AcAgF$_{4}$ in P4/mmm | r2SCAN | energy spacing of the two uppermost valence bands 0.00 eV
Y$_{3}$MgAu$_{3}$In$_{2}$ in Amm2 | r2SCAN | yttrium 4d density of states at the Fermi energy per eV per yttrium atom 0.78 | gold 5d density of states at the Fermi energy per eV per gold atom 0.060 | indium 5s density of states at the Fermi energy per eV per indium atom 0.028 | indium 5p density of states at the Fermi energy per eV per indium atom 0.46
ordered Hf$_{0.5}$Ti$_{0.5}$Au$_{3}$ in Pmm2 | r2SCAN (remark: metallic, and in good metals electrons carry most of the heat) | ratio of bulk to shear moduli (K/G) 3.13 | v$_{l}$ 3.74 km/s | S-wave velocity V$_{S}$ 1.77 km/s | Debye sound velocity v$_{D}$ 1.99 km/s | characteristic Debye temperature Θ 229 K | minimum lattice thermal conductivity 0.60 W/m-K
MoRhP in Pnma | r2SCAN | reflectance (λ = 450 nm) 51 % | reflectance (λ = 550 nm) 56 % | reflectance (λ = 633 nm) 55 % | reflectance (λ = 650 nm) 55 %